## Si dangling bond (backed by three Si) with N in place of the Si near the interface of SiO2 on Si0.75Ge0.25(001) strained to Si, distance from interface 2 into the Si0.75Ge0.25: 0.8 Å
HISS results
remark: one site in one model; one charge is only metastable; the same calculation in HSE06 missed its lab check
(0/-1) charge transition level above the VBM of Si0.75Ge0.25: 1.42 eV
(-1/-2) charge transition level above the VBM of Si0.75Ge0.25: 1.62 eV